DFT results

antipolar orthorhombic (Pbca) ZrO2 with La on 6.25% of the cation sites and Ta on 6.25% of the cation sites (clamped to the polar phase's (001) plane at 0% biaxial strain, in its own lowest orientation, one quasi-random Zr28La2Ta2O64 cell) was studied in r2SCAN+rVV10, where its effective number of nearest neighbors of La equals 6.9, its mean bond length at La sites equals 2.379 Å, its effective number of nearest neighbors of Zr equals 6.8, its mean bond length at Zr sites equals 2.151 Å, its effective number of nearest neighbors of Ta equals 6.8 and its mean bond length at Ta sites equals 2.054 Å. Within r2SCAN+rVV10, antipolar orthorhombic (Pbca) HfO2 with La on 3.12% of the cation sites and H on 1.56% of the anion sites (stress-free, one quasi-random Hf31LaO63H cell) is found to have an effective number of nearest neighbors of La of 7.0, a mean bond length at La sites of 2.356 Å, an effective number of nearest neighbors of Hf of 6.8, a mean bond length at Hf sites of 2.134 Å, an effective number of nearest neighbors of O of 3.4 and a mean bond length at O sites of 2.135 Å.